DFT results

transition-state theory on optB88-vdW//r2SCAN+rVV10 run on amorphous Si3N4 with 4.3 NH2 and 4.3 NH per nm², reaction [C5H9O2]* + Mo(CO)6 → [C5H9O2]Mo(CO)5* + CO at a full inhibitor layer of pivalic acid (bound by tBuCOOH + NH2* → C5H9O2* + NH3; 3.4 per nm²), less one molecule per cell,, 1.16 nm² cell, gas at 10 Pa (remark: not checked against measurements; its edge-sharing tetrahedra may be unusually reactive; one patch of a glass that a learned potential made; the slab has a lower form; with estimated vibrations) finished: log10(net TOF / s⁻¹) at 150 °C, without competing reactions = -7.8, log10(net TOF / s⁻¹) at 250 °C, without competing reactions = -6.3, log10(net TOF / s⁻¹) at 350 °C, without competing reactions = -5.3
transition-state theory on r2SCAN+rVV10 run on methylated amorphous SiO2 (a model of SiOCH), with 2.8 Si-CH3 and 1.4 OH per nm², reaction O-H* + SiMe(NMe2)3 → O-SiMe(NMe2)2* + HNMe2 (SiMe(NMe2)3 = tris(dimethylamino)(methyl)silane), 1.45 nm² cell, gas at 10 Pa (remark: this method missed its lab check on sticking probabilities; one patch of a glass that a learned potential made; the slab may have a lower form) finished: log10(net TOF / s⁻¹) at 150 °C, without competing reactions = -2.0, log10(net TOF / s⁻¹) at 250 °C, without competing reactions = -2.4, log10(net TOF / s⁻¹) at 350 °C, without competing reactions = -2.6, log10(net TOF / s⁻¹) at 450 °C, without competing reactions = -2.7
transition-state theory on ωB97M-V//r2SCAN+rVV10 run on amorphous Al2O3 with 7.2 OH per nm², reaction C10H23OSi* + H* → C10H24OSi at a full inhibitor layer of (dimethylamino)dimethyl(octyl)silane (bound by SiMe2(nOct)(NMe2) + H* → SiC10H23* + C2H7N; 2.7 per nm²), 1.11 nm² cell (remark: r2SCAN+rVV10 missed its lab check on layers' densities and losses; crowded by its periodic images; one patch of a glass that a learned potential made; the slab has a lower form) finished: Arrhenius activation energy for the forward reaction (250 °C) = 0.38 eV, base-10 logarithm of the forward rate constant in s⁻¹ at 250 °C = 9.3, log10 of the back-reaction rate constant in s⁻¹ at 250 °C = 11.4
PBE0-D3(BJ)/SMD//B3LYP-D4 with 12 explicit outer waters run on the aqueous equilibrium [Ta(O2)(OH)3(H2O)2] ⇌ [Ta(O2)(OH)4(H2O)]⁻ + H⁺, ligand, in any protonation state: peroxide (remark: the same calculation in ωB97M-V/SMD missed its lab check; the method's mean absolute error on like measurements is 2.2 log units) finished: acidity constant pK_a at 25 °C = 3.7